Calculated properties

compound & space group & case & theory & remark & defect formation energy [eV] \\
\hline
ZrHf3O8 & I-42m & neutral Li interstitial (Li_i), 24-atom supercell, elemental reference states & DFT-PBEsol & - & 1.85 \\
Sn4Ge7Si & P3m1 & neutral Sn antisite on the Ge site (Sn_Ge) (site 1 of 7), 36-atom supercell, elemental reference states & MACE-MPA-0 (machine-learned potential) & - & 0.32 \\
Al6Cu2AgCo & P3m1 & neutral Al vacancy (V_Al) (next to 1 Ag, 6 Al, 1 Co and 3 Cu), 30-atom supercell, elemental reference states & DFT-PBEsol & doubtful & 1.54 \\
Al3GaB2N6 & Cm & neutral Al self-interstitial (Al_i), 36-atom supercell, elemental reference states & DFT (LDA) & doubtful: it includes the strain energy of another functional's geometry & 1.92 \\
GaIn4P5 & Cm & neutral Ga antisite on the P site (Ga_P) (site 2 of 5), 30-atom supercell, elemental reference states & DFT-PBEsol & doubtful & 2.11 \\
Ti2GaAs3 & P-6m2 & neutral Ga interstitial, 24-atom cell, from the pure elements & PET-OMat-S (machine-learned potential) & doubtful: the cells may differ in a second way, such as a distortion that only some of them made, so their differences needn't come from the stated change & -0.19 \\
ZnTe & I-4m2 & neutral Te vacancy (V_Te), Zn-rich chemical potentials, 32 atoms per supercell, biaxial ε∥ = +1.5% in (001) & PBE+D3 & doubtful: it includes the strain energy of another functional's geometry & 2.24 \\
Pt4GeSi3 & Pmn21 & neutral Pt vacancy (site 3 of 3), 32-atom cell, from the pure elements & DFT-PBEsol & - & 1.64 \\
zinc-blende SnGe & - & neutral Ge vacancy (V_Ge), Ge-rich limit, 32-atom supercell & DFT-PBE & - & 1.68 \\
Pb5Se4Te & C2/m & neutral Se antisite on the Pb site (Se_Pb) (site 1 of 3), 30-atom supercell, elemental reference states & AM05 & - & 1.98 \\
Sn2GeSeTe2 & P3m1 & neutral Sn vacancy (V_Sn) (next to 6 Te), 24-atom supercell, elemental reference states & PET-MAD-S 1.6 (machine-learned potential) & - & 0.55 \\
Al6TaTi & Cmmm & neutral Al antisite on the Ti site (Al_Ti), 32-atom supercell, elemental reference states & DFT-PBE & doubtful: it includes the strain energy of another functional's geometry & 2.57 \\